crystal & symmetry & case & theory & remark & result \\
\hline
Fe1 Ni4 & - & film, in (100) orientation,, t_film ≈ 7 Å, surface ∥ parent {211}_cubic & DFT-r2SCAN & - & density of states within about 0.2 eV of the Fermi level 1.094 states/eV per atom; spin polarisation near the Fermi level -72.32 %; largest spin moment on one atom 3.020 μB \\
(100) monoclinic Ni5 Rh1 Ti6 surface & C2/m, No. 12 & d_slab = 19.1 Å & DFT-PBEsol & - & density of states within about 0.2 eV of the Fermi level 1.157 states/eV per atom \\
hexagonal Ni5 Pd1 & P6̄m2, No. 187 & - & DFT-HSE06 & doubtful: the run may have ended in a false, metastable or unconverged electronic or spin state & density of states within about 0.2 eV of the Fermi level 0.335 states/eV per atom; spin polarisation near the Fermi level -24.65 %; largest spin moment on one atom 1.091 μB \\
InSn3 & I4/mmm & (100) surface, 7.0 Å film & HISS & doubtful & density of states within about 0.2 eV of the Fermi level 0.554 states/eV per atom \\
(100) tetragonal Ge2 La1 Rh1 Zn1 surface & I4̄m2, No. 119 & d_slab = 4.2 Å & r2SCAN+SOC & doubtful & density of states within about 0.2 eV of the Fermi level 0.671 states/eV per atom \\
tetragonal Ca1 In7 Pd2 & I4/mmm, No. 139 & - & DFT-PBEsol & - & density of states within about 0.2 eV of the Fermi level 0.353 states/eV per atom; shear modulus (Hill average) 28.19 GPa; Young's modulus (Hill average) 74.16 GPa; elastic constant C11 111.3 GPa; elastic constant C12 36.90 GPa; elastic constant C13 49.68 GPa \\
Y3PdZn2 & P4/mmm & (110) surface, 7.5 Å film & r2SCAN+SOC & doubtful & density of states within about 0.2 eV of the Fermi level 0.899 states/eV per atom \\
La6Ru2Zn & C2/m & - & BEEF-vdW & - & density of states within about 0.2 eV of the Fermi level 1.076 states/eV per atom \\
HfCoSi3 & Cmmm & (100) surface, 3.8 Å film & vdW-DF-cx & - & density of states within about 0.2 eV of the Fermi level 0.845 states/eV per atom \\
(112̄0) trigonal Ag1 In2 Ni2 surface & P3m1, No. 156 & d_slab = 6.4 Å & DFT-PBEsol & - & density of states within about 0.2 eV of the Fermi level 0.600 states/eV per atom \\
orthorhombic As1 La2 Pd1 & Cmcm, No. 63 & - & rMS-RPBEl & - & density of states within about 0.2 eV of the Fermi level 0.643 states/eV per atom \\
MgRh3In2 & P-3m1 & (10-10) surface, 15.5 Å film & DFT-r2SCAN & - & density of states within about 0.2 eV of the Fermi level 0.381 states/eV per atom \\
monoclinic Al1 Pt6 Y2 & C2/m, No. 12 & - & r2SCAN+SOC & - & density of states within about 0.2 eV of the Fermi level 0.427 states/eV per atom \\
Ta2Mn & I4/mmm & (001) surface, 19.3 Å film & MS-B86bl & - & density of states within about 0.2 eV of the Fermi level 0.626 states/eV per atom \\
(101̄1) rhombohedral Au3 Pt2 surface & R3̄m, No. 166 & d_slab = 4.9 Å & DFT-r2SCAN & - & density of states within about 0.2 eV of the Fermi level 0.785 states/eV per atom \\
Ir2CoNi & I-4m2 & (100) surface, 3.6 Å film & DFT-HSE06 & doubtful: the run may have ended in a false, metastable or unconverged electronic or spin state & density of states within about 0.2 eV of the Fermi level 0.373 states/eV per atom; spin polarisation near the Fermi level 6.98 % \\